DFT results

| compound | symmetry | system | functional | remark | result |
|---|---|---|---|---|---|
| HfO₂ | P2₁/c, monoclinic | monoclinic baddeleyite phase, a < b < c, β = 100°, [100] tension, all other stress components relaxed | r²SCAN | - | separation of the hafnium–oxygen neighbours most extended by the load at 0% applied tensile strain 2.163 Å; separation of the hafnium–oxygen neighbours most extended by the load at 1% applied tensile strain 2.166 Å; separation of the hafnium–oxygen neighbours most extended by the load at 2.5% applied tensile strain 2.174 Å; separation of the hafnium–oxygen neighbours most extended by the load at 5% applied tensile strain 2.192 Å; separation of the hafnium–oxygen neighbours most extended by the load at 7.5% applied tensile strain 2.216 Å; separation of the hafnium–oxygen neighbours most extended by the load at 8.8% applied tensile strain 2.231 Å |
| N₂H₄ adsorbed on the Ni(111) surface | - | - | detailed balance with unit sticking on rev-vdW-DF2 | this method missed its lab check on binding energies | common logarithm of the desorption rate coefficient k_des in s⁻¹ at 200 °C 4.2; common logarithm of the desorption rate coefficient k_des in s⁻¹ at 300 °C 6.4; common logarithm of the desorption rate coefficient k_des in s⁻¹ at 400 °C 7.9 |
| gas-phase dissociation HfCpH2 → HfH2 + Cp | - | - | r2SCAN-D4//ωB97X-D3(BJ) | not checked against measurements | bond dissociation energy (BDE) at 0 K 4.72 eV |
| clean InP(001)-2×4 with mixed dimers | - | reaction Si2H6(g) → SiH3* + SiH3* (dissociative adsorption; SiH3 goes to the P atom and SiH3 to the In atom) at the two atoms of one dimer (bare In and bare P), 2.77 nm² cell | r2SCAN+rVV10 | - | transition-state interatomic distance of the Si–P bond made in the reaction 2.36 Å; transition-state interatomic distance of the Si–In bond made in the reaction 3.12 Å; d(Si–Si) at the TS (bond cleaved) 2.60 Å; lower bound on the imaginary mode frequency at the first-order saddle point 79 cm-1 |
| a-InGaZnO (In:Ga:Zn = 3:1:2) | - | O atom (bonded to 2 In and 2 Zn at 1.96 to 2.16 Å), no defects, quench #4 | r²SCAN | such values missed their lab check; a learned potential made the glass | NQCC C_Q for ¹⁷O -0.90 MHz; electric field gradient asymmetry parameter 0.42 |
| Sc_Si in CoSi₂(111) (Si termination, depth 1.5 Å) | - | - | r2SCAN+rVV10 on rescaled rev-vdW-DF2 geometries | the same calculation in rev-vdW-DF2 missed its lab check on pure metals; the thin clean slab is slightly more stable with its upper planes slid | substitution energy E_sub (Sc on the Si site, elemental solid reference states) 0.53 eV; E_seg (vs. equivalent site 6.1 Å deep, negative when this site is preferred) -0.11 eV |
| bare Mo(110) surface | - | Mo atom (in MoO2; bonded to 2 O, and to 4 Mo of the surface) of the adsorbed product of the step MoO2Cl* → MoO2* + Cl* (earlier: MoO2Cl2 dissociates at its bond to Cl), adsorption density 0.89 nm⁻² | PBEsol ΔSCF on r2SCAN+rVV10 geometries | not checked against measurements; the product may have lower forms; less sure for a transition metal in a compound | vacuum-referenced Mo 3d5/2 binding-energy shift (work function of the adsorbate-free surface added) vs. gas-phase MoO₂Cl₂ (Mo bonded to 2 O and 2 Cl) -6.51 eV |
| clean (010) face of orthorhombic NiSi (Pnma, shortest axis b) | - | Cl atom (in Cl2Ge; bonded to Ge) of reacted GeCl4 (split into Cl3Ge (on Ni and Si) and Cl (on Si)), adsorption density 0.89 nm⁻² | RPBE ΔSCF on r2SCAN+rVV10 geometries | its lab check passed, but had no case like this; the thin slab distorts; the surface is metastable, as it has a lower form; other products may be lower; a charge-transfer final state, so the main line may lie higher | binding energy Eb of the chlorine 2p3/2 level with respect to the Fermi energy after calibration to one experimental line 198.76 eV |
| magnesium-doped ZnO, hexagonal BN-like polymorph with planarity enforced, 25% cation-site doping | - | stress-free, Zn₃₆Mg₁₂O₄₈ SQS supercell, one configuration | r2SCAN+rVV10 | - | average effective coordination number of Zn 4.6; mean bond distance of Zn to its bonded neighbours 2.033 Å; average effective coordination number of Mg 4.8; mean bond distance of Mg to its bonded neighbours 2.028 Å; average effective coordination number of O 4.6; mean bond distance of O to its bonded neighbours 2.032 Å |
| SiMe3(NHSiMe3) adsorbed on hydroxylated bixbyite Y2O3(111), with 3.1 bridging OH per nm² | - | not dissociated, surface concentration 0.52E14 cm-2 | r2SCAN+rVV10 | not checked against measurements | ΔE_ads (negative means binding) -1.06 eV |
| gas-phase dissociation AlMe(OSiH3) → Al(OSiH3) + CH3 | - | - | CCSD(T)//ωB97X-D3(BJ) | not checked against measurements | bond dissociation energy (BDE) at 0 K 1.34 eV |
| a-InGaZnO₄ | - | In atom (neighbours O at 2.11, 2.11, 2.12 and 2.17 Å; nearest metal Zn at 3.06 Å; 2.14 Å from the defect) at an O vacancy (charge +1; the missing O was bonded to 2 In, 1 Ga and 1 Zn; nearest metals In at 2.1 Å, In at 2.2 Å, Ga at 2.4 Å, Zn at 2.5 Å and In at 3.2 Å) | HSE06 on r2SCAN geometries | not checked against measurements; a learned potential made the glass; this method's Ga and In couplings were 30 to 70% too small in two measured radicals; the isotropic part lacks core polarization; this form is never the stable one in HSE06 | ¹¹⁵In isotropic hyperfine coupling constant 1419 MHz; A_min(¹¹⁵In) (hyperfine principal value of smallest magnitude) 1366 MHz; intermediate-magnitude principal value of the ¹¹⁵In hyperfine tensor 1370 MHz; strongest principal hyperfine coupling to the indium-115 nucleus 1522 MHz |
| argutite (GeO₂) | - | Asᵢ | DD-RSH-CAM | - | minimum As–O interatomic distance in charge state +3 1.72 Å; minimum As–O interatomic distance in charge state +1 1.86 Å |
| In-Ga-O in the amorphous phase (In:Ga at. ratio 2:1) | - | In atom (neighbours O at 2.12, 2.16, 2.20, 2.23 and 2.25 Å; nearest metal Ga at 3.04 Å; 2.1 Å from the defect) with the most spin in its sphere at an O vacancy (charge +1; the missing O was bonded to 1 In and 2 Ga; nearest metals Ga at 2.0 Å, In at 2.1 Å, Ga at 2.6 Å, Ga at 2.9 Å and In at 3.6 Å) | LAK on r2SCAN geometries | not checked against measurements; a learned potential made the glass; the structure isn't a minimum in HSE06; it may ionize in a larger cell; the isotropic part lacks core polarization; this form is never the stable one in HSE06 | ¹¹⁵In isotropic hyperfine coupling constant 2281 MHz; A_min(¹¹⁵In) (hyperfine principal value of smallest magnitude) 2224 MHz; intermediate-magnitude principal value of the ¹¹⁵In hyperfine tensor 2227 MHz; strongest principal hyperfine coupling to the indium-115 nucleus 2391 MHz |
| a-InGaZnO (In:Ga:Zn = 2:2:1) | - | O atom (bonded to 1 In, 1 Ga and 1 Zn at 1.81 to 2.05 Å), no defects, quench #3 | HSE06 on r2SCAN geometries | such values missed their lab check; a learned potential made the glass | NQCC C_Q for ¹⁷O 6.17 MHz |
| (100) face of Si₀.₅Ge₀.₅, 2×1 reconstructed and covered with one hydrogen per dimer atom, after gaining 4.9 HCl units per square nanometer | - | recoil ejection of GeH2 from the surface, kick along the outward normal to the group GeH2 as a whole, which has 1 Ge-Si and 1 Ge-Ge bonds to the surface and whose Ge lies 3.36 Å below the highest atom, 1.22 nm² cell at 0 K, one trajectory after a recoil of 5.831 eV | r2SCAN molecular dynamics | - | restoring force on GeH₂ at 13.99 fs 2.82 eV/Å; restoring force on GeH₂ at 29.39 fs 3.39 eV/Å; restoring force on GeH₂ at 49.19 fs 2.96 eV/Å; restoring force on GeH₂ at 77.79 fs 1.22 eV/Å; restoring force on GeH₂ at 123.2 fs 0.26 eV/Å; restoring force on GeH₂ at 180.55 fs 0.05 eV/Å |
| In-Ga-O in the amorphous phase (In:Ga at. ratio 1:2) | - | In atom (neighbours O at 2.05, 2.05, 2.07 and 2.16 Å; nearest metal Ga at 3.15 Å; 2.72 Å from the defect) at an O vacancy (charge +1; the missing O was bonded to 2 In and 1 Ga; nearest metals Ga at 1.9 Å, In at 2.7 Å, Ga at 3.0 Å, Ga at 3.2 Å and In at 3.2 Å) | HSE06 on r2SCAN geometries | a learned potential made the glass; it may ionize in a larger cell; this form is never the stable one in HSE06 | l = 0 component of the spin population in the atom's PAW augmentation sphere 0.002 electrons; p-projected spin density integrated over the atomic PAW sphere 0.000 electrons; d spin density integrated over the atom's PAW sphere 0.001 electrons |
| reaction [Ge(OH)₄] + C₂H₆O₂ ⇌ [Ge(C₂H₅O₂)(OH)₃] + H₂O in aqueous solution | - | ligand, in any protonation state: ethylene glycol | ωB97M-V/C-PCM//B3LYP-D4 with no outer waters | not checked against measurements, and ωB97M-V/SMD's mean absolute error on binding constants is 8.1 log units | logarithm of the equilibrium constant (log_10 K) at 25 °C -0.6 |
| trisilylamine adsorbed on β-Si3N4(0001) with 6.0 F and 6.0 NH per nm² | - | not dissociated, surface concentration 0.67E14 cm-2 | r2SCAN+rVV10 | - | surface preparation energy (distortion to the adsorption geometry) 0.01 eV; E_def(adsorbate) 0.07 eV; interaction energy between the deformed adsorbate and the deformed surface -0.59 eV; change in nonlocal dispersion energy on adsorption -0.36 eV |
| IrF₆ + HCOOH → Ir(HCOO)F₅ + HF (gas-phase protonolysis) | - | - | ωB97M-V//ωB97X-D3(BJ) | this method missed its lab check on activation energies; strong spin-orbit coupling is left out | 298 K activation enthalpy along the spin-quartet route from the free reactants 114.2 kJ/mol |
| amorphous SiO₂ with a methylated surface, used as a model of SiOCH, having 2.8 Si-CH₃ and 1.4 OH per square nanometer | - | reaction Mo(C6H6)2 → Mo(C6H6)* + C6H6, 1.45 nm² periodic slab model | r2SCAN+rVV10 | not checked against measurements; a structure isn't fully relaxed; one patch of a glass that a learned potential made; the slab may have a lower form | ΔE_rxn (separated reactants → separated products) 2.16 eV |
| sublimation of solid ZnCl₂ to gaseous ZnCl₂ | - | framework structure, space group P21/c, 12 formula units per primitive cell | rev-vdW-DF2 | this method missed its lab check on differences between like compounds; probably too high, as the crystal has no thermal expansion or disorder | ΔS_subl (T = 298 K, P = 1 bar) 165 J/(mol K) |
| aqueous Si(OH)₃-OSiH₃ + F⁻ reaction (Si–O cleavage, SiO₂ cluster model) | - | associative attack at 1 molar etchant, with 6 more water molecules included explicitly | PBE0-D3(BJ)/SMD//B3LYP-D4 | this method missed its lab check; the change with temperature is unreliable | log10 of the Eyring rate constant per bond (s⁻¹) at 80 °C and 1 M etchant 2.7 |
| the aqueous equilibrium [Fe(C3H4N2)(H2O)5]²⁺ ⇌ [Fe(C3H4N2)(OH)(H2O)4]⁺ + H⁺ | - | ligand, in any protonation state: imidazole | ωB97M-V/SMD//B3LYP-D4 with no outer waters and a literature proton hydration energy | this method missed its lab check; the method's mean absolute error on like measurements is 4.1 log units | acidity constant pK_a at 25 °C 8.7; standard reaction Gibbs energy at 25 °C 49.6 kJ/mol |
| amorphous AlOF | - | reaction AlI2* + F* → Al vacancy + AlFI2(g) at a top Al atom (originally bonded to 4 F and 2 O), in a rebuilt form of the surface, 1.39 nm² cell | ωB97M-V//r2SCAN+rVV10 | not checked against measurements; a state may be metastable; one site of one small amorphous model | energy to desorb the etch product 5.11 eV |
| O-deficient monoclinic Hf₀.₅Zr₀.₅O₂ (P21/c) with 1.56% of O sites vacant and uncompensated | - | epitaxially strained to the (001) plane of the polar phase at -2% biaxial strain, in its own lowest-energy orientation, single Hf₁₆Zr₁₆O₆₃ SQS | GGA-PBEsol | not checked against measurements | mean static relative permittivity at constant strain 18.5; static permittivity normal to the film at fixed strain, with its long axis along the film's normal and its twofold axis in the film's plane 15.6; average high-frequency dielectric constant ε∞ 5.37; smallest principal value of εr^S (static) 15.3; middle eigenvalue of the static dielectric tensor at fixed strain 19.4; largest principal static dielectric constant at fixed strain 20.8 |
| amorphous In-Zn oxide (In:Zn = 1:3) | - | O atom (bonded to 2 In and 2 Zn at 1.98 to 2.29 Å), defect-free, quenched sample 1 | LAK on r2SCAN geometries | such values missed their lab check; a learned potential made the glass | NQCC C_Q for ¹⁷O 3.02 MHz |
| prereaction complex for gas-phase formation of Cu(NH₂NH) and HI from CuI and N₂H₄ by protonolysis | - | spin-zero state | ωB97X-D3(BJ) | - | Cu-I bond length (bond that breaks during the reaction) 2.38 Å; bond order (Mayer) of the Cu–I bond broken on going from reactants to products 1.03; H-N bond length (bond that breaks during the reaction) 1.01 Å; bond order (Mayer) of the H–N bond broken on going from reactants to products 0.99; Cu–N distance (bond formed in the reaction) 1.98 Å; MBO(Cu–N) for the bond formed during the reaction 0.51 |
| a-InGaZnO (In:Ga:Zn = 4:2:3) | - | O atom (bonded to 3 In and 1 Ga; 2.73 Å from the defect) at an O vacancy (charge +2; the missing O was bonded to 2 In and 2 Zn; nearest metals In at 2.2 Å, Zn at 2.3 Å, Zn at 2.4 Å, In at 2.5 Å and In at 3.4 Å) | r²SCAN | such values missed their lab check; a learned potential made the glass | NQCC C_Q for ¹⁷O -3.18 MHz; electric field gradient asymmetry parameter 0.28 |
| In-Ga-O in the amorphous phase (In:Ga at. ratio 3:1) | - | In atom (bonded to 6 O at 2.05 to 2.31 Å), no defects, quench #1 | r2SCAN with semicore states | such values missed their lab check, which had only other elements; a learned potential made the glass | ¹¹⁵In C_Q -261 MHz |
| a-InGaZnO (In:Ga:Zn = 1:1:2) | - | O atom (neighbours Zn at 1.95 Å (which has 3 O), Zn at 1.98 Å (3 O), In at 2.18 Å (6 O), In at 2.23 Å (5 O); 2.84 Å from the defect) at an O vacancy (charge +1; the missing O was bonded to 1 In, 1 Ga and 2 Zn; nearest metals Zn at 1.9 Å, Zn at 1.9 Å, In at 2.2 Å, Ga at 2.9 Å and Ga at 3.6 Å) | HSE06 on r2SCAN geometries | not checked against measurements; a learned potential made the glass; it may ionize in a larger cell; this form is never the stable one in HSE06 | isotropic component of the ¹⁷O hyperfine tensor -63.8 MHz; principal value of A(¹⁷O) with the smallest magnitude -53.5 MHz; intermediate-magnitude ¹⁷O A-tensor principal component -53.8 MHz; largest-magnitude principal component of the oxygen-17 hyperfine interaction -84.2 MHz |
| an O vacancy near the interface of amorphous Al2O3 on amorphous SiO2 | - | 2.1 Å into the amorphous Al2O3 from interface 1, total charge +1, reaction: H in the O vacancy → the vacancy + H on a nearby anion | HSE | one path at one site in one model; the products have a lower arrangement; not checked against measurements | reverse reaction barrier 0.46 eV; reaction energy 2.50 eV |